Calculated properties

LaC$_9$ [P6/mmm, no. 191] by r2SCAN+rVV10 -> density ρ 3.63 g/cc, energy relative to competing phases 37 meV per atom, energy of cohesion 7.44 eV/atom, electronic density of states at the Fermi level N(E$_F$) 0.17 per eV per atom
L21 Ru$_2$VSi by r²SCAN -> density ρ 9.11 g/cc, energy relative to competing phases -76 meV per atom, energy of cohesion 6.13 eV/atom, electronic density of states at the Fermi level N(E$_F$) 0.51 per eV per atom
Mn$_3$N [Cmmm, no. 65] by r²SCAN -> density ρ 6.10 g/cc, energy relative to competing phases 7 meV per atom, energy of cohesion 3.99 eV/atom, electronic density of states at the Fermi level N(E$_F$) 0.42 per eV per atom
Al$_3$W$_8$N$_{16}$ [R$\bar{3}$m, no. 166] by r²SCAN -> density ρ 11.44 g/cc, energy relative to competing phases 130 meV per atom, energy of cohesion 6.25 eV/atom, electronic density of states at the Fermi level N(E$_F$) 0.16 per eV per atom
G-phase Hf$_6$Pd$_{16}$Si$_7$ by LDA -> density ρ 11.54 g/cc, energy relative to competing phases 55 meV per atom, electronic density of states at the Fermi level N(E$_F$) 0.41 per eV per atom
Heusler Co$_2$FeSn [Fm$\bar{3}$m, no. 225] by r²SCAN -> density ρ 9.17 g/cc, energy relative to competing phases 59 meV per atom, energy of cohesion 4.40 eV/atom, electronic density of states at the Fermi level N(E$_F$) 0.14 per eV per atom
Sc$_6$In$_2$N$_5$ [P6$_3$/mmc, no. 194] by r²SCAN -> density ρ 5.13 g/cc, energy relative to competing phases 33 meV per atom, energy of cohesion 5.82 eV/atom, electronic density of states at the Fermi level N(E$_F$) 0.23 per eV per atom
Cu$_7$GaAl$_6$O$_{14}$ [R$\bar{3}$, no. 148] by HSEsol -> density ρ 5.41 g/cc, energy relative to competing phases 3 meV per atom
Fe$_5$Co$_9$NiSi$_5$ [P2$_1$, no. 4] by r²SCAN -> density ρ 7.62 g/cc, energy relative to competing phases 25 meV per atom, energy of cohesion 5.09 eV/atom, electronic density of states at the Fermi level N(E$_F$) 0.24 per eV per atom
scheelite-type YAsO4 [I41/a] by r²SCAN -> density ρ 5.40 g/cc, energy relative to competing phases 7 meV per atom, energy of cohesion 5.64 eV/atom; vs measured: YAsO4 (chernovite, I41/amd): density = 4.87 g/cm³
Bi$_7$Se$_{11}$ [P$\bar{3}$m1, no. 164] by r2SCAN+rVV10 -> density ρ 7.45 g/cc, energy relative to competing phases 38 meV per atom, energy of cohesion 3.03 eV/atom, electronic density of states at the Fermi level N(E$_F$) 0.23 per eV per atom
CoRuAlSi [P4mm, no. 99] by r²SCAN -> density ρ 7.53 g/cc, energy relative to competing phases 15 meV per atom, energy of cohesion 5.45 eV/atom, electronic density of states at the Fermi level N(E$_F$) 0.19 per eV per atom
Y$_2$Mg$_{10}$CuSi [P4/nmm, no. 129] by r²SCAN -> density ρ 2.75 g/cc, energy relative to competing phases 73 meV per atom, energy of cohesion 2.56 eV/atom, electronic density of states at the Fermi level N(E$_F$) 0.50 per eV per atom
trigonal BiAl(BO3)2 [P-31c] by r²SCAN -> density ρ 5.75 g/cc, energy relative to competing phases 9 meV per atom, energy of cohesion 5.98 eV/atom
2H-AlP by r2SCAN+rVV10 -> density ρ 2.35 g/cc, energy relative to competing phases -556 meV per atom, energy of cohesion 4.37 eV/atom; vs measured: AlP (cubic, F-43m): density = 2.4 g/cm³ (300 K); AlP (sphalerite, F-43m): cohesive energy = 186.85 kcal/mol (heat of atomization from formation and evaporation heats)
Be$_2$Al$_6$O$_{11}$ [C2/c, no. 15] by r²SCAN -> density ρ 3.64 g/cc, energy of cohesion 6.35 eV/atom